Q: What does r2SCAN+rVV10 give for the etch step (*N)2(*NH)ZrF + H2O(g) → (*N)2ZrF(OH)···*NH2 (H2O adding across the Zr-N back bond (to *NH); Zr in place of the reacting Si atom; the site also has a dative bond to *NH) on (0001)-oriented β-Si3N4 covered by NH2 and NH species at respective areal densities of 6.0 and 6.0 per nm² (1.50 nm² supercell)?
A: The highest occupied level of the slab (before the step, relative to vacuum) is -4.55 eV, the lowest unoccupied level of the slab (before the step, relative to vacuum) is -0.72 eV and the change in the cell's outward dipole (at the transition state, from the surface before the step) is -0.06 e Å.

Q: What does r2SCAN+rVV10 give for the etch step (*O)2Si(CH3)2 + HF(g) + HF(g) → (*O)SiF(CH3)2 + *OH + HF(g) (HF breaking the Si-O back bond, with a second HF as the proton's relay) on a-SiO2 with a surface Si-CH3 concentration of 4.1 × 10¹⁴ cm⁻² (central Si with r(Si–O) = 1.64, 1.65 Å and r(Si–C) = 1.84, 1.85 Å before reaction, scissile bond 1.65 Å, A_cell = 1.45 nm²) (remark: one patch of a glass that a learned potential made; one site of one small amorphous model)?
A: The highest occupied level of the slab (before the step, relative to vacuum) is -7.25 eV and the lowest unoccupied level of the slab (before the step, relative to vacuum) is -1.11 eV.

Task: estimate the r2SCAN+rVV10 result for the etch step (*Si)3Si(NH2) + H2O(g) → (*Si)2Si(NH2)(OH) + *SiH (H2O breaking the Si-Si back bond) on H-terminated Si(111) (one H per surface Si atom) (1.15 nm² supercell) (remark: its k-points omit Γ, so the gap may be too wide).
Answer: highest occupied level of the slab (before the step, relative to vacuum) -4.80 eV and lowest unoccupied level of the slab (before the step, relative to vacuum) -3.37 eV

Task: estimate the r2SCAN+rVV10 result for the etch step (*Ge)3GeH + HF(g) → (*Ge)3GeF + H2(g) (HF replacing H) on Ge(111), with one H on each top Ge atom (1.25 nm² cell) (remark: its k-points omit Γ, so the gap may be too wide).
Answer: highest occupied level of the slab (before the step, relative to vacuum) -4.69 eV, lowest unoccupied level of the slab (before the step, relative to vacuum) -3.21 eV and highest occupied level of the slab (after the step, with any gaseous product gone, relative to vacuum) -4.99 eV

Task: estimate the r2SCAN+rVV10 result for amine-functionalized monoclinic HfO2(001) with 3.8 NH2/nm² and 3.8 OH/nm², both in bridging sites, after HF adsorption at 1.9 molecules/nm² (surface unit cell of 1.05 nm²) (remark: a rebuilt layer, which a real surface needn't reach; the starting surface has a lower form).
Answer: highest occupied level of the slab (relative to vacuum) -5.23 eV and lowest unoccupied level of the slab (relative to vacuum) -1.09 eV

Q: What does r2SCAN+rVV10 give for the etch step (*Si)SiH3 + H(g) → *Si• + SiH4(g) (H• breaking the last Si-Si back bond; once the site has reacted with 2 H2) on Si0.5Ge0.5(100)-(2×1), with one H on each dimer atom (at a site with one Si that starts bonded to H at 1.48, H at 1.49, H at 1.49 and Si at 2.35 Å, whose 2.35 Å bond breaks, 1.22 nm² cell) (remark: its k-points omit Γ, so the gap may be too wide; may include the relief of strain in an etched pit; one random arrangement of the alloy)?
A: The highest occupied level of the slab (after the step, with any gaseous product gone, relative to vacuum) is -4.73 eV and the lowest unoccupied level of the slab (after the step, with any gaseous product gone, relative to vacuum) is -3.87 eV.